crystal & space group & system & functional & remark & result \\
\hline
Hf2GeN & P63/mmc, No. 194 & - & HSE12s & - & density of states within about 0.2 eV of the Fermi level 0.298 states/eV per atom \\
Zn5S3SeTe & Imm2, No. 44 & - & r²SCAN+D3(BJ) & - & mean electron effective mass 0.17 m_e \\
Hf2V3Co & R-3m, No. 166 & ε_[11-20] = +1%, uniaxial & DFT-r2SCAN & - & volume 15.5 Å³/atom \\
MoTlOCl4 & C2 & - & rVV10 & - & formation energy -1.38 eV/atom \\
ordered Sc0.5Al0.5N & Pmc21, No. 26 & ε_[010] = -0.75%, uniaxial & DFT-PBEsol & - & lowest optical phonon at the zone centre (negative if imaginary) 126.6 cm⁻¹; mean lattice thermal conductivity at 300 K 39.93 W/(m K); mean lattice thermal conductivity at 300 K with a single isotope of each element 39.94 W/(m K) \\
Ca2Cu4Te3Se & Cm, No. 8 & pressurized to 1.5 GPa & DFT-PBEsol & - & lowest optical phonon at the zone centre (negative if imaginary) 38.78 cm⁻¹ \\
Mg2Cd2HgTe5 & R3m, No. 160 & -3.6% biaxial (0001) strain at constant perpendicular cell length & DFT-PBEsol & - & energy relative to the unstrained cell 27.25 meV/atom; mean in-plane stress, positive in tension -3.844 GPa \\
CuAu-I Ga0.5Al0.5As & - & - & PET-OMat-S (machine-learned potential) & - & volume 23.7 Å³/atom \\
ordered SnS0.5Se0.5 & Cm, No. 8 & - & BLYP & doubtful: it relaxed to a cell whose proportions differ from the given one's by over 8% & volume 30.6 Å³/atom \\
HgBe4S5 & I-4m2, No. 119 & ε_[110] = -1%, uniaxial & DFT-HSE06 & - & calculated smallest direct gap 3.068 eV \\
Ta2W2Cu & I4/mmm, No. 139 & - & DFT-HSE06 & - & density of states within about 0.4 eV of the Fermi level 0.440 states/eV per atom \\
ordered AgCl0.75Br0.25 & I-42m, No. 121 & ε_[001] = -1.5%, uniaxial & DFT-PBEsol & - & energy relative to the unstrained cell 0.070 meV/atom; uniaxial stress, positive in tension -0.056 GPa \\